DFT results

With r2SCAN, we obtain for TaRhCu [Imm2, No. 44] a ΔH_f of -0.34 eV atom⁻¹.
With r2SCAN, we obtain for SrNiSnGe₂ [I4mm, No. 107] a ΔH_f of -0.41 eV atom⁻¹.
Calculations on Mg2RuGe2 [C2/m] with r2SCAN yield a ΔH_f of -0.27 eV atom⁻¹.
Calculations on AgMg₂WO₆ [P2₁/c, No. 14] with r2SCAN yield a ΔH_f of -2.11 eV atom⁻¹.
With r2SCAN, we obtain for Y₂NbPt₉ [P4/mmm, No. 123] a ΔH_f of -0.96 eV atom⁻¹.
With r2SCAN, we obtain for V₄SnC₂S [P6̄m2, No. 187] a ΔH_f of -0.64 eV atom⁻¹.
With r2SCAN+rVV10, we obtain for Cs₃P₂ [C2/c, No. 15] a ΔH_f of -0.52 eV atom⁻¹.
Calculations on MgRuAs [Pnma, No. 62] with r2SCAN yield a ΔH_f of -0.46 eV atom⁻¹.
With r2SCAN, we obtain for BaNi₂Ge₂ [Pnma, No. 62] a ΔH_f of -0.53 eV atom⁻¹.
With r2SCAN+U, we obtain for ferric metaphosphate [P1̄, No. 2] a ΔH_f of -2.24 eV atom⁻¹.
With r2SCAN, we obtain for Ca₂Rh₅SnB₂ [P4/mbm, No. 127] a ΔH_f of -0.68 eV atom⁻¹.
With r2SCAN+U+rVV10, we obtain for CuMn2O6 [P-31m] a ΔH_f of -1.25 eV atom⁻¹.
Calculations on Pu2PCl2 [R-3m] with r2SCAN+rVV10 yield a ΔH_f of -1.98 eV atom⁻¹.
With r2SCAN, we obtain for ZrNiC [P6̄2m, No. 189] a ΔH_f of -0.34 eV atom⁻¹.
With r2SCAN, we obtain for Sc2Ni2Be [C2/c] a ΔH_f of -0.41 eV atom⁻¹.
With r2SCAN+rVV10, we obtain for Y₆PdBi₂ [P6̄2m, No. 189] a ΔH_f of -0.74 eV atom⁻¹.
Calculations on Hf₃Po₂ [I4/mmm, No. 139] with r2SCAN+rVV10 yield a ΔH_f of -0.46 eV atom⁻¹.
With r2SCAN, we obtain for Ca4MgZnIn2 [R-3m] a ΔH_f of -0.40 eV atom⁻¹.
With r2SCAN, we obtain for Heusler DyPd₂Sn a ΔH_f of -0.91 eV atom⁻¹.
Calculations on PdPtGe₂ [P3̄m1, No. 164] with r2SCAN yield a ΔH_f of -0.39 eV atom⁻¹.
Calculations on Nb3Se2S4 [P3m1] with r2SCAN+rVV10 yield a ΔH_f of -1.13 eV atom⁻¹.
Calculations on NaCoZrSe₃ [P2₁/m, No. 11] with r2SCAN yield a ΔH_f of -1.20 eV atom⁻¹.
With r2SCAN, we obtain for SrRu₂B₂ [I4/mmm, No. 139] a ΔH_f of -0.41 eV atom⁻¹.
Calculations on BaPtAl [Pnma, No. 62] with r2SCAN yield a ΔH_f of -0.83 eV atom⁻¹.
With r2SCAN+rVV10, we obtain for TlPb₂Cl₆ [P4₂/mnm, No. 136] a ΔH_f of -1.20 eV atom⁻¹.
Calculations on MnCo₃ [P4/mmm, No. 123] with r2SCAN yield a ΔH_f of -0.12 eV atom⁻¹.
With r2SCAN+rVV10, we obtain for C₁₀H₂₀CaN₂O₈S₂ [P1̄, No. 2] a ΔH_f of -0.66 eV atom⁻¹.
Calculations on CaIrF₆ [Fm3̄m, No. 225] with r2SCAN yield a ΔH_f of -2.63 eV atom⁻¹.
With r2SCAN, we obtain for Mn₃GeC [Cmcm, No. 63] a ΔH_f of -0.15 eV atom⁻¹.
Calculations on CuTaTe2 [P21/m] with r2SCAN yield a ΔH_f of -0.29 eV atom⁻¹.
Calculations on NH₄TlCl₃ [P1, No. 1] with r2SCAN+rVV10 yield a ΔH_f of -0.81 eV atom⁻¹.
With r2SCAN+rVV10, we obtain for Fr₂PtH₄ [I4/mmm, No. 139] a ΔH_f of -0.43 eV atom⁻¹.